[HISS] Zr2Ir2Cu in C2/c, same cell size and shape as Zr2Co2Cu: computed band gap Eg = 0.00 eV
[vdW-DF-cx] TaSn in I4/mmm: computed band gap Eg = 0.00 eV
[PBEsol] Fe3Pd5 in P4/mmm, uniaxial strain ε = -2.4% along [100]: computed band gap Eg = 0.00 eV
[HSE06] TaW3Se5Te3 in P3m1: computed band gap Eg = 0.00 eV
[LDA] cubic ScF3: computed band gap Eg = 6.38 eV
[HSE06] SnSbSe2 in P2_1/m, biaxially strained by -1% in the (001) plane: computed band gap Eg = 0.00 eV
[WC] Zr2FePd in P4/mmm, spiral magnetic structure, 120° turn angle: computed band gap Eg = 0.00 eV
[HSE06] TiW2Al5 in P4/mmm, +1% uniaxial strain along [110], other dimensions held: computed band gap Eg = 0.00 eV
[GW (G0W0@HSE06)] BaLaNiSbO6 in Cm, 8 GPa (remark: doubtful: the step to a band edge, which was taken from another method's bands, may not hold here): computed band gap Eg = 4.66 eV
[PBEsol] Fe5PbAl4 in P4/mmm: computed band gap Eg = 0.00 eV
[TASK] rocksalt BaS in Fm-3m, +2.4% equibiaxial strain in (111), other strain components zero: computed band gap Eg = 3.64 eV [experiment: unstrained BaS (rock salt, Fm-3m): band gap 3.8 eV]
[LDA] Ag2CoGeSe4 in Pmn21, spins up-up-down-down: computed band gap Eg = 0.00 eV
[HSE06+D3(BJ)] Hf2Zr2S5Te3 in Pm, -1.2% uniaxial strain along [001]: computed band gap Eg = 0.00 eV
[RS-DDH] SeOH2 in Pca2_1, 1.5 GPa: computed band gap Eg = 3.70 eV
[HSE06] CaMgSb in I4/mmm: computed band gap Eg = 0.00 eV
[WC] PbCdS2 in P3m1, 2 GPa: computed band gap Eg = 0.89 eV
[HSE06+D3(BJ)] Hf3TiSe5Te3 in P3m1, uniaxial strain ε = +2.4% along [1-100]: computed band gap Eg = 0.00 eV
[LDA] HfZrTiSe6 in P312, biaxially strained by +1.5% in the (0001) plane (remark: doubtful: the gap is so narrow that the bands may be crossed or inverted): computed band gap Eg = 0.12 eV
[r2SCAN] YInC3N6 in Cm: computed band gap Eg = 2.12 eV
[r2SCAN] Y2Au2ZnHg2 in P-1, P-1 order with 75% unlike pairs: computed band gap Eg = 0.00 eV
[HSE06] Hf3Sn in Pm-3n: computed band gap Eg = 0.00 eV
[BLYP] Pt3Ni3Ge4 in Cm, 2.5 GPa: computed band gap Eg = 0.00 eV
[PBEsol+SOC] SrMnWO6 in P312: computed band gap Eg = 1.57 eV
[HSE06+D3(BJ)] TiSn4S4Se6 in P3m1: computed band gap Eg = 0.98 eV
[LDA] InAlPAs in Pmn2_1: computed band gap Eg = 1.03 eV
[PBEsol+DMFT] TaCo6Ge5 in Cmmm: computed band gap Eg = 0.00 eV
[PBEsol] Nb3Co2NiSi3 in P3m1: computed band gap Eg = 0.00 eV
[vdW-DF2] MgTiO3 in P4mm: computed band gap Eg = 2.71 eV [experiment: MgTiO3 (geikielite, R-3): band gap 3.7 eV]
[HSE06] MgHfN2 in I41/amd: computed band gap Eg = 1.79 eV
[mBEEF] Pd2PtC2 in C2: computed band gap Eg = 0.00 eV
[HSE06] La4SnPbO10 in P2/m, +1.5% uniaxial strain along [010]: computed band gap Eg = 2.70 eV
[GLLB-SC] Sn2H2Cl4 in P21/c, at 1.5 GPa: computed band gap Eg = 4.95 eV